DFT results

- the aqueous cleavage of the Si-N bond of Si(OPO(OH)2)(OH)2-NHSiH3 (a cluster model of nitride in phosphoric acid) by HO2⁻ (keeping its O-O bond), 3 further explicit waters, etchant at 1 mol/L, associative path: ωB97M-V/SMD//B3LYP-D4 (remark: this method missed its lab check) free energy of the pre-reaction complex with respect to the isolated reactants at 25 °C -90.6 kJ/mol, ΔG(separated reactants → TS1) for Si-O formation with 2 H transfers at 25 °C -34.4 kJ/mol, free energy of the adduct intermediate relative to the isolated reactants at 25 °C -77.8 kJ/mol, Gibbs free energy of TS2 (Si–N bond cleavage) relative to the separated reactants at 25 °C -64.2 kJ/mol, G(product complex) − G(separated reactants) at 25 °C -100.7 kJ/mol
- Ga–P bond oxidation in Ga(OH)2(H2O)-PH2 (GaP cluster model) by aqueous H2O2, explicit solvation by 4 extra waters, 1 molar etchant, oxidation in more than one elementary step: ωB97M-V/SMD//B3LYP-D4 (remark: this method missed its lab check; includes the metal's uptake of water; the metal may hold too few waters) free energy of the pre-reaction complex with respect to the isolated reactants at 25 °C -6.1 kJ/mol, ΔG(separated reactants → TS1) for Ga-O formation with 2 H transfers at 25 °C 35.4 kJ/mol, Gibbs free energy of the first intermediate (bond intact, new non-water ligand on the metal) relative to the separated reactants at 25 °C -1.4 kJ/mol, free energy of the second transition state (2 hydrogen transfers) with respect to the isolated reactants at 25 °C 69.3 kJ/mol, G_rel of intermediate 2 after coordination of a new non-water ligand to the metal and before bond cleavage (25 °C, reference: separated reactants) 12.7 kJ/mol, G(product complex) − G(separated reactants) at 25 °C -350.8 kJ/mol
- aqueous-phase Ga–O bond scission by HF + H3O⁺ in the Ga2O3 model cluster Ga(OH)F(H2O)-OGa(OH)2(H2O), route starting with metal binding of the new group, in 1 M pre-associated etchant with 3 extra explicit solvent waters: LC-ωPBE-D3(BJ)/SMD//B3LYP-D4 (remark: this method missed its lab check; includes the metal's uptake of water; the metal may hold too few waters; forms with a further bridge, which can be much lower, were left out) free energy of the pre-reaction complex with respect to the isolated reactants at 25 °C -44.8 kJ/mol, Gibbs free energy of the first transition state (Ga-F bond formation) relative to the separated reactants at 25 °C -35.9 kJ/mol, Gibbs free energy of the first intermediate (bond intact, new non-water ligand on the metal) relative to the separated reactants at 25 °C -60.4 kJ/mol, Gibbs free energy of the second transition state (H transfer) relative to the separated reactants at 25 °C -28.7 kJ/mol, G_rel of intermediate 2 after coordination of a new non-water ligand to the metal and before bond cleavage (25 °C, reference: separated reactants) -28.0 kJ/mol, free energy of the third transition state (Ga-O bond breaking) with respect to the isolated reactants at 25 °C -31.8 kJ/mol
- aqueous-phase Ge–O bond scission by HF + H3O⁺ in the GeO2 model cluster GeCl(OH)2-OGeH3, 3 more waters included explicitly, 1 mol dm⁻³ etchant with its components already associated, proceeds associatively: LC-ωPBE-D3(BJ)/SMD//B3LYP-D4 (remark: this method missed its lab check) free energy of the pre-reaction complex with respect to the isolated reactants at 25 °C 21.7 kJ/mol
- the aqueous cleavage of the Si-O bond of Si(CH3)(OH)2-OSiH3 (a cluster model of a low-k organosilicate) by OH⁻, 2 further explicit waters, etchant at 1 mol/L, associative path: ωB97M-V/SMD//B3LYP-D4 (remark: this method missed its lab check) free energy of the pre-reaction complex with respect to the isolated reactants at 25 °C -16.5 kJ/mol, Gibbs free energy of the first transition state (Si-O bond formation) relative to the separated reactants at 25 °C 38.0 kJ/mol, free energy of the adduct intermediate relative to the isolated reactants at 25 °C 16.3 kJ/mol, Gibbs free energy of TS2 (Si–O bond cleavage) relative to the separated reactants at 25 °C 26.1 kJ/mol, G(product complex) − G(separated reactants) at 25 °C -23.2 kJ/mol
- the aqueous cleavage of the Si-O bond of Si(OH)3-OSO2OH (a cluster model of SiO2 in sulfuric acid) by OH⁻ with N(CH3)4⁺, 3 further explicit waters, etchant at 1 mol/L, its parts already together, associative path: LC-ωPBE-D3(BJ)/SMD//B3LYP-D4 (remark: this method missed its lab check) free energy of the pre-reaction complex with respect to the isolated reactants at 25 °C -139.3 kJ/mol, Gibbs free energy of the first transition state (Si-O bond formation) relative to the separated reactants at 25 °C -98.7 kJ/mol, free energy of the adduct intermediate relative to the isolated reactants at 25 °C -111.8 kJ/mol, G(product complex) − G(separated reactants) at 25 °C -147.5 kJ/mol
- the aqueous cleavage of the Si-O bond of SiF3-OGa(OH)2(H2O) (a cluster model of a silicate of Ga) by HF with H3O⁺, 3 further explicit waters, etchant at 1 mol/L, its parts already together, associative path: LC-ωPBE-D3(BJ)/SMD//B3LYP-D4 (remark: this method missed its lab check; includes the metal's uptake of water; the metal may hold too few waters; forms with a further bridge, which can be much lower, were left out) free energy of the pre-reaction complex with respect to the isolated reactants at 25 °C -42.3 kJ/mol, Gibbs free energy of the first transition state (Si-F bond formation) relative to the separated reactants at 25 °C -21.4 kJ/mol, ΔG for forming the first intermediate, an adduct, from the separate reactants at 25 °C -43.1 kJ/mol, free energy of the second transition state (2 hydrogen transfers) with respect to the isolated reactants at 25 °C -19.9 kJ/mol, G(INT2, adduct) − G(separated reactants) at 25 °C -30.3 kJ/mol, G_rel of TS3 (Si–O formation + H transfer, 25 °C, zero at isolated reactants) -16.4 kJ/mol
- aqueous reaction between HF and SiH2(OH)-H that breaks the Si–H bond, with 3 extra explicit water molecules and 1 M etchant, via an associative route: ωB97M-V/C-PCM//B3LYP-D4 (remark: this method missed its lab check) free energy of the pre-reaction complex with respect to the isolated reactants at 25 °C 16.5 kJ/mol, free energy of the adduct intermediate relative to the isolated reactants at 25 °C 61.6 kJ/mol, ΔG‡ of TS2 (Si–H scission with H transfer, 25 °C) measured from the separated reactants 68.0 kJ/mol, G(product complex) − G(separated reactants) at 25 °C -86.3 kJ/mol